Simulation summary

Compound; Symmetry; System; Functional; Remark; Principal ¹³⁹La hyperfine value (smallest in size) [MHz]; Principal ¹³⁹La hyperfine value (middle in size) [MHz]; Principal ¹³⁹La hyperfine value (largest in size) [MHz]
hexagonal La2O3; P-3m1, trigonal; oxygen–oxygen defect pair (O_i–O_i), charge -1, spin 1/2, about C1 symmetry, nucleus: La with 7 O at 2.34 to 2.75 Å, 4.83 Å from the atom with the most spin; hybrid DFT (HSE06); "this charge is never the stable one; the isotropic part lacks core polarization"; 27.8; 27.9; 46.5
HfZrO4; Pc, monoclinic; lanthanum–tungsten defect pair (La_Zr–W_Hf), polar orthorhombic phase, Hf and Zr in alternate (001) planes, charge -1, spin 1, about C1 symmetry, nucleus: La with 8 O at 2.24 to 2.90 Å, part of the defect, 3.76 Å from the atom with the most spin; hybrid DFT (HSE06); "hardly checked against measurements for such a metal; the isotropic part lacks core polarization"; -0.50; 0.68; -1.69